Simulation summary

Formula & Space group & Case & Functional & Remark & EA [eV] \\
\hline
CdZnSe$_2$ (11$\bar{2}$0) & P3m1 & 6.2 Å thick film & rev-vdW-DF2 & - & 4.22 \\
As$_2$Sb$_2$Br$_3$Cl$_3$I$_6$ & - & two-dimensional (2D) nanosheet & MS2 & doubtful & 3.85 \\
antifluorite Li2S & Fm-3m & (110) surface, 6.1 Å film & r²SCAN & - & 1.88 \\
In$_2$GaAlP$_4$ (11$\bar{2}$0) & P3m1 & 10.1 Å thick film & HSE06@PBE & - & 3.63 \\